DFT results

When a surface Co atom (bonded to 9 Co, and to Si of the adsorbate; level with the adsorbate-free surface's top heavy atom; one of 2 alike) beside the adsorbed product of the step SiH2Cl* → SiH2* + Cl* (earlier: SiH2Cl2 dissociates at its bond to Cl) on clean (0001) surface of cobalt (surface coverage 1.19 nm⁻²) is calculated with PBEsol ΔSCF on r2SCAN+rVV10 geometries (remark: its lab check passed, but had no case like this; its calibration, in a metal, may not carry over; the product may have lower forms; about the mean of a spin-split line), the Co 2p3/2 core-level binding energy (CLBE, Fermi-level reference, aligned to one measured peak) is 778.24 eV. We ran r2SCAN ΔSCF on r2SCAN+rVV10 geometries on a surface Co atom (bonded to 7 Si, and to Ti of the adsorbate; 0.5 Å below the adsorbate-free surface's top heavy atom) beside intact adsorbed TiI4 on bare CoSi2(111), ending in a Si-Co-Si trilayer (coverage 0.91 per nm²) (remark: its lab check passed, but had no case like this; partly dissociated, with a bond stretched by over 18%; its calibration, in a metal, may not carry over; at best metastable, as a reacted form is lower) and found that its Co 2p3/2 core-level binding energy (CLBE, Fermi-level reference, aligned to one measured peak) is 778.83 eV.